First-principles data

rhombohedral VLiF3 [R3c] by r²SCAN (remark: the magnetic order is undecided) → net magnetic moment 0.6 μB per atom